Calculated properties

Compound & Space group & Functional & Result \\
\hline
calcium thioaluminate (CaAl$_2$S$_4$) & Pnma, No. 62 & DFT-r2SCAN & electric field gradient V$_{zz}$ at Ca -1.67 ×10²¹ V/m²; Ca-site field-gradient asymmetry parameter 0.45; magnitude of the Ca quadrupole coupling constant 1.65 MHz; position of the highest-frequency peak in the calcium NQR spectrum 0.346 MHz \\
KTl$_3$Mo$_2$O$_8$ & P$\bar{3}$m1, No. 164 & DFT-r2SCAN & electric field gradient V$_{zz}$ at K -3.16 ×10²¹ V/m²; K-site field-gradient asymmetry parameter 0.00; magnitude of the K quadrupole coupling constant 4.61 MHz; position of the highest-frequency peak in the potassium NQR spectrum 2.31 MHz; electric field gradient V$_{zz}$ at Mo -1.42 ×10²¹ V/m²; Mo-site field-gradient asymmetry parameter 0.00 \\
K3LuSb2O6 & #164 & DFT-r2SCAN & electric field gradient V$_{zz}$ at Lu -3.89 ×10²¹ V/m²; Lu-site field-gradient asymmetry parameter 0.00; magnitude of the Lu quadrupole coupling constant 328 MHz; position of the highest-frequency peak in the lutetium NQR spectrum 70.3 MHz; electric field gradient V$_{zz}$ at Sb -31.7 ×10²¹ V/m²; Sb-site field-gradient asymmetry parameter 0.00 \\
Zr$_2$TiN & Immm, No. 71 & DFT-r2SCAN & electric field gradient V$_{zz}$ at Zr 5.88 ×10²¹ V/m²; Zr-site field-gradient asymmetry parameter 0.27; magnitude of the Zr quadrupole coupling constant 25.0 MHz; position of the highest-frequency peak in the zirconium NQR spectrum 7.40 MHz; electric field gradient V$_{zz}$ at Ti -8.91 ×10²¹ V/m²; Ti-site field-gradient asymmetry parameter 0.15 \\
Au$_4$Sn & C2/m, No. 12 & DFT-r2SCAN & electric field gradient V$_{zz}$ at Sn -4.33 ×10²¹ V/m²; Sn-site field-gradient asymmetry parameter 0.95 \\
C$_{20}$H$_{24}$Cd$_2$Cl$_4$N$_2$O$_4$ & P$\bar{1}$, No. 2 & r2SCAN+rVV10 & electric field gradient V$_{zz}$ at N 2.46 ×10²¹ V/m²; N-site field-gradient asymmetry parameter 0.94; magnitude of the N quadrupole coupling constant 1.22 MHz; position of the highest-frequency peak in the nitrogen NQR spectrum 1.20 MHz \\
SrMn(CO$_3$)$_2$ & R$\bar{3}$, No. 148 & r2SCAN+U & electric field gradient V$_{zz}$ at Sr -3.05 ×10²¹ V/m²; Sr-site field-gradient asymmetry parameter 0.00; magnitude of the Sr quadrupole coupling constant 22.5 MHz; position of the highest-frequency peak in the strontium NQR spectrum 3.75 MHz; electric field gradient V$_{zz}$ at Mn -0.55 ×10²¹ V/m²; Mn-site field-gradient asymmetry parameter 0.02 \\
V$_2$Co$_3$Ga$_2$ & R$\bar{3}$m, No. 166 & DFT-r2SCAN & electric field gradient V$_{zz}$ at V 6.20 ×10²¹ V/m²; V-site field-gradient asymmetry parameter 0.00; magnitude of the V quadrupole coupling constant 7.79 MHz; position of the highest-frequency peak in the vanadium NQR spectrum 1.67 MHz; electric field gradient V$_{zz}$ at Ga -3.80 ×10²¹ V/m²; Ga-site field-gradient asymmetry parameter 0.00 \\
C$_3$H$_6$NNaO$_4$ & P2$_1$/c, No. 14 & r2SCAN+rVV10 & electric field gradient V$_{zz}$ at Na -0.61 ×10²¹ V/m²; Na-site field-gradient asymmetry parameter 0.46; magnitude of the Na quadrupole coupling constant 1.53 MHz; position of the highest-frequency peak in the sodium NQR spectrum 0.789 MHz; electric field gradient V$_{zz}$ at N -11.9 ×10²¹ V/m²; N-site field-gradient asymmetry parameter 0.46 \\
Hf$_2$Zr & Cmcm, No. 63 & DFT-r2SCAN & electric field gradient V$_{zz}$ at Zr 4.85 ×10²¹ V/m²; Zr-site field-gradient asymmetry parameter 0.13; magnitude of the Zr quadrupole coupling constant 20.6 MHz; position of the highest-frequency peak in the zirconium NQR spectrum 6.17 MHz \\
TiPd$_3$Sn & Cmcm, No. 63 & DFT-r2SCAN & electric field gradient V$_{zz}$ at Ti -0.83 ×10²¹ V/m²; Ti-site field-gradient asymmetry parameter 0.24; magnitude of the Ti quadrupole coupling constant 4.94 MHz; position of the highest-frequency peak in the titanium NQR spectrum 1.05 MHz; electric field gradient V$_{zz}$ at Sn 2.60 ×10²¹ V/m²; Sn-site field-gradient asymmetry parameter 0.38 \\
CaVF$_5$ & P2$_1$/c, No. 14 & r2SCAN+U & electric field gradient V$_{zz}$ at Ca -2.04 ×10²¹ V/m²; Ca-site field-gradient asymmetry parameter 0.51; magnitude of the Ca quadrupole coupling constant 2.01 MHz; position of the highest-frequency peak in the calcium NQR spectrum 0.420 MHz; electric field gradient V$_{zz}$ at V -7.54 ×10²¹ V/m²; V-site field-gradient asymmetry parameter 0.12 \\
NbRh$_4$In$_3$ & I4/mmm, No. 139 & DFT-r2SCAN & electric field gradient V$_{zz}$ at Nb 0.31 ×10²¹ V/m²; Nb-site field-gradient asymmetry parameter 0.00; magnitude of the Nb quadrupole coupling constant 2.40 MHz; position of the highest-frequency peak in the niobium NQR spectrum 0.400 MHz; electric field gradient V$_{zz}$ at Rh -0.56 ×10²¹ V/m²; Rh-site field-gradient asymmetry parameter 0.78 \\
WMnFe & Imma, No. 74 & DFT-r2SCAN & electric field gradient V$_{zz}$ at Fe -2.82 ×10²¹ V/m²; Fe-site field-gradient asymmetry parameter 0.26 \\
Ba$_2$CuHfSe$_5$ & Cmc2$_1$, No. 36 & r2SCAN+rVV10 & electric field gradient V$_{zz}$ at Cu -2.99 ×10²¹ V/m²; Cu-site field-gradient asymmetry parameter 0.56; magnitude of the Cu quadrupole coupling constant 15.9 MHz; position of the highest-frequency peak in the copper NQR spectrum 8.36 MHz; electric field gradient V$_{zz}$ at Hf -14.7 ×10²¹ V/m²; Hf-site field-gradient asymmetry parameter 0.38 \\
NaLiCdBr4 & Imma & r2SCAN+rVV10 & electric field gradient V$_{zz}$ at Na 0.21 ×10²¹ V/m²; Na-site field-gradient asymmetry parameter 0.91; magnitude of the Na quadrupole coupling constant 0.521 MHz; position of the highest-frequency peak in the sodium NQR spectrum 0.294 MHz; electric field gradient V$_{zz}$ at Li 0.022 ×10²¹ V/m²; Li-site field-gradient asymmetry parameter 0.79 \\